Bi3SbO7 (P-1) by hybrid DFT (HSE06) -> energy of formation -1.25 eV per atom